Computed values

Q: What does a learned potential, which relaxed it where DFT didn't give for Zn3Mn2F12 (space group P312)?
A: The volume, as a learned potential alone relaxes it is 11.57 Å³ per atom, the formation energy, as a learned potential alone relaxes it is -2.590 eV per atom and the energy above rivals, as a learned potential alone relaxes it is 90 meV per atom.

Task: estimate the a learned potential, which relaxed it where DFT didn't result for Zr4Ta2N3 (space group P4mm).
Answer: volume, as a learned potential alone relaxes it 14.51 Å³ per atom, formation energy, as a learned potential alone relaxes it -1.242 eV per atom and energy above rivals, as a learned potential alone relaxes it 60 meV per atom

Task: estimate the the learned potential PET-MAD, at its own relaxed structure and not DFT's result for CsAg4Te2 (space group R-3m).
Answer: volume, as a learned potential alone relaxes it 34.17 Å³ per atom, formation energy, as a learned potential alone relaxes it -0.286 eV per atom and energy above rivals, as a learned potential alone relaxes it 140 meV per atom

Task: estimate the a learned potential, which relaxed it where DFT didn't result for LiCo5Ge6 (space group P6/mmm).
Answer: volume, as a learned potential alone relaxes it 13.98 Å³ per atom, formation energy, as a learned potential alone relaxes it 0.089 eV per atom and energy above rivals, as a learned potential alone relaxes it 346 meV per atom

Q: What does the learned potential PET-MAD, at its own relaxed structure and not DFT's give for AlNb3O6 (space group P63/mcm)?
A: The volume, as a learned potential alone relaxes it is 10.92 Å³ per atom, the formation energy, as a learned potential alone relaxes it is -2.730 eV per atom and the energy above rivals, as a learned potential alone relaxes it is 16 meV per atom.

Task: estimate the the learned potential PET-OMATPES, at its own relaxed structure and not DFT's result for Mn3B2O6 (space group C2/m).
Answer: volume, as a learned potential alone relaxes it 10.65 Å³ per atom, formation energy, as a learned potential alone relaxes it -2.250 eV per atom and energy above rivals, as a learned potential alone relaxes it 25 meV per atom

Q: What does a learned potential, which relaxed it where DFT didn't give for SrC2O2N2 (space group P1)?
A: The volume, as a learned potential alone relaxes it is 11.99 Å³ per atom and the energy above rivals, as a learned potential alone relaxes it is 107 meV per atom.

Task: estimate the the learned potential PET-OMATPES, at its own relaxed structure and not DFT's result for NaTaNi2Sb2 (space group R3m).
Answer: volume, as a learned potential alone relaxes it 18.69 Å³ per atom, formation energy, as a learned potential alone relaxes it -0.319 eV per atom and energy above rivals, as a learned potential alone relaxes it 33 meV per atom

Q: What does the learned potential PET-OMATPES, at its own relaxed structure and not DFT's give for Gd2LuAlS6 (space group P21/c)?
A: The volume, as a learned potential alone relaxes it is 21.12 Å³ per atom, the formation energy, as a learned potential alone relaxes it is -2.058 eV per atom and the energy above rivals, as a learned potential alone relaxes it is 23 meV per atom.

Q: What does the learned potential PET-MAD, at its own relaxed structure and not DFT's give for CaB8O7N4 (space group C2)?
A: The volume, as a learned potential alone relaxes it is 9.98 Å³ per atom, the formation energy, as a learned potential alone relaxes it is -2.189 eV per atom and the energy above rivals, as a learned potential alone relaxes it is 53 meV per atom.

Task: estimate the a learned potential, which relaxed it where DFT didn't result for TmMg5Tl2Pb (space group Amm2).
Answer: volume, as a learned potential alone relaxes it 23.77 Å³ per atom, formation energy, as a learned potential alone relaxes it -0.200 eV per atom and energy above rivals, as a learned potential alone relaxes it 30 meV per atom

Task: estimate the a learned potential, which relaxed it where DFT didn't result for K2CaSn4 (space group Cm).
Answer: volume, as a learned potential alone relaxes it 32.89 Å³ per atom, formation energy, as a learned potential alone relaxes it -0.345 eV per atom and energy above rivals, as a learned potential alone relaxes it 77 meV per atom

Task: estimate the the learned potential PET-OMATPES, at its own relaxed structure and not DFT's result for LiMn2FeF8 (space group P-1).
Answer: volume, as a learned potential alone relaxes it 10.91 Å³ per atom, formation energy, as a learned potential alone relaxes it -2.854 eV per atom and energy above rivals, as a learned potential alone relaxes it 24 meV per atom

Task: estimate the a learned potential, which relaxed it where DFT didn't result for Ce2NiRuAl (space group Cmmm).
Answer: volume, as a learned potential alone relaxes it 19.80 Å³ per atom, formation energy, as a learned potential alone relaxes it -0.398 eV per atom and energy above rivals, as a learned potential alone relaxes it 61 meV per atom

Q: What does a learned potential, which relaxed it where DFT didn't give for Lu3Pt8Al3 (space group Immm)?
A: The volume, as a learned potential alone relaxes it is 17.33 Å³ per atom, the formation energy, as a learned potential alone relaxes it is -0.965 eV per atom and the energy above rivals, as a learned potential alone relaxes it is 217 meV per atom.

Task: estimate the the learned potential PET-MAD, at its own relaxed structure and not DFT's result for CaZrGe (space group P4/nmm).
Answer: volume, as a learned potential alone relaxes it 24.47 Å³ per atom, formation energy, as a learned potential alone relaxes it -0.648 eV per atom and energy above rivals, as a learned potential alone relaxes it 118 meV per atom

Q: What does a learned potential, which relaxed it where DFT didn't give for Hg2AsBr (space group Pmma)?
A: The volume, as a learned potential alone relaxes it is 29.85 Å³ per atom, the formation energy, as a learned potential alone relaxes it is -0.235 eV per atom and the energy above rivals, as a learned potential alone relaxes it is 27 meV per atom.

Q: What does a learned potential, which relaxed it where DFT didn't give for BaMg9Co2 (space group P6/mmm)?
A: The volume, as a learned potential alone relaxes it is 23.38 Å³ per atom, the formation energy, as a learned potential alone relaxes it is 0.041 eV per atom and the energy above rivals, as a learned potential alone relaxes it is 100 meV per atom.

Task: estimate the a learned potential, which relaxed it where DFT didn't result for NaMnF3 (space group Fddd).
Answer: volume, as a learned potential alone relaxes it 13.93 Å³ per atom, formation energy, as a learned potential alone relaxes it -2.962 eV per atom and energy above rivals, as a learned potential alone relaxes it 38 meV per atom

Task: estimate the a learned potential, which relaxed it where DFT didn't result for TlAlTe2 (space group I4/mcm).
Answer: volume, as a learned potential alone relaxes it 29.83 Å³ per atom, formation energy, as a learned potential alone relaxes it -0.544 eV per atom and energy above rivals, as a learned potential alone relaxes it -89 meV per atom

Q: What does the learned potential PET-MAD, at its own relaxed structure and not DFT's give for K2AlH5 (space group P4/mmm)?
A: The volume, as a learned potential alone relaxes it is 15.45 Å³ per atom, the formation energy, as a learned potential alone relaxes it is -0.315 eV per atom and the energy above rivals, as a learned potential alone relaxes it is -15 meV per atom.

Task: estimate the a learned potential, which relaxed it where DFT didn't result for LiLaVO4 (space group I212121).
Answer: volume, as a learned potential alone relaxes it 12.76 Å³ per atom, formation energy, as a learned potential alone relaxes it -2.908 eV per atom and energy above rivals, as a learned potential alone relaxes it 146 meV per atom

Q: What does a learned potential, which relaxed it where DFT didn't give for NaCuTiF7 (space group C2/c)?
A: The volume, as a learned potential alone relaxes it is 14.30 Å³ per atom, the formation energy, as a learned potential alone relaxes it is -2.934 eV per atom and the energy above rivals, as a learned potential alone relaxes it is 17 meV per atom.

Q: What does a learned potential, which relaxed it where DFT didn't give for AgLu2F7 (space group C2/m)?
A: The volume, as a learned potential alone relaxes it is 12.04 Å³ per atom, the formation energy, as a learned potential alone relaxes it is -3.695 eV per atom and the energy above rivals, as a learned potential alone relaxes it is 65 meV per atom.

Q: What does a learned potential, which relaxed it where DFT didn't give for Cs2Rh3Nb3Te12 (space group P1)?
A: The volume, as a learned potential alone relaxes it is 33.97 Å³ per atom, the formation energy, as a learned potential alone relaxes it is -0.630 eV per atom and the energy above rivals, as a learned potential alone relaxes it is 27 meV per atom.

Task: estimate the a learned potential, which relaxed it where DFT didn't result for Y4Si2Bi (space group I-42d).
Answer: volume, as a learned potential alone relaxes it 25.34 Å³ per atom, formation energy, as a learned potential alone relaxes it -0.836 eV per atom and energy above rivals, as a learned potential alone relaxes it 56 meV per atom

Q: What does a learned potential, which relaxed it where DFT didn't give for ScB2CO6 (space group P-1)?
A: The volume, as a learned potential alone relaxes it is 11.44 Å³ per atom, the formation energy, as a learned potential alone relaxes it is -2.624 eV per atom and the energy above rivals, as a learned potential alone relaxes it is 96 meV per atom.

Task: estimate the the learned potential PET-OMATPES, at its own relaxed structure and not DFT's result for EuZr2NbN4 (space group R-3m).
Answer: volume, as a learned potential alone relaxes it 12.63 Å³ per atom, formation energy, as a learned potential alone relaxes it -1.622 eV per atom and energy above rivals, as a learned potential alone relaxes it 44 meV per atom

Q: What does a learned potential, which relaxed it where DFT didn't give for PbFeO2Cl (space group P4mm)?
A: The volume, as a learned potential alone relaxes it is 17.75 Å³ per atom, the formation energy, as a learned potential alone relaxes it is -1.387 eV per atom and the energy above rivals, as a learned potential alone relaxes it is 115 meV per atom.

Task: estimate the a learned potential, which relaxed it where DFT didn't result for Cs4CrP2Br2 (space group C2/m).
Answer: volume, as a learned potential alone relaxes it 38.62 Å³ per atom, formation energy, as a learned potential alone relaxes it -1.096 eV per atom and energy above rivals, as a learned potential alone relaxes it 61 meV per atom

Task: estimate the the learned potential PET-MAD, at its own relaxed structure and not DFT's result for RbRhPb3 (space group P63/mmc).
Answer: volume, as a learned potential alone relaxes it 30.24 Å³ per atom, formation energy, as a learned potential alone relaxes it -0.174 eV per atom and energy above rivals, as a learned potential alone relaxes it 70 meV per atom

Q: What does a learned potential, which relaxed it where DFT didn't give for Fe3Hf2N4 (space group P3m1)?
A: The volume, as a learned potential alone relaxes it is 11.56 Å³ per atom, the formation energy, as a learned potential alone relaxes it is -0.791 eV per atom and the energy above rivals, as a learned potential alone relaxes it is 152 meV per atom.